Simulation summary

Q: What does LDA+U give for PdO2 (P-3m1)?
A: The mean electron mass is 0.80 m_e.

Q: What does DFT-PBEsol give for Mg4InGaSb2N8 (Pm) (remark: doubtful)?
A: The static permittivity is 10.

Q: What does DFT-r2SCAN give for TiSi2C3 (P63mc) (+2% uniaxial strain along [0001])?
A: The theoretical smallest direct gap is 1.697 eV.

Task: estimate the DFT-r2SCAN result for cubic MgO2 (-4.5% biaxial strain in the (001) plane) (remark: without LO-TO splitting).
Answer: top optical phonon 942 cm-1

Task: estimate the DFT-PBEsol result for CaCdAsH (P63mc) (on the lattice of CaCdPH).
Answer: lowest optical phonon at the zone centre (negative if imaginary) 65.85 cm⁻¹, mean electronic relative permittivity 9.590 and long-wavelength refractive index (mean over directions) 3.097

Task: estimate the PET-OMAD-S (machine-learned potential) result for LaYP2 (P4/mmm).
Answer: volume 25 Å³/atom

Q: What does BLYP give for TaMoN2 (Pmm2)?
A: The density of states within about 0.2 eV of the Fermi level is 0.389 states/eV per atom and the mean Fermi velocity is 4.351 10⁵ m/s.

Q: What does PBE0 give for cubic SrCl2?
A: The theoretical band gap is 7.3 eV.
Experiment gives SrCl2 (Fm-3m) a band gap of 7.5 eV.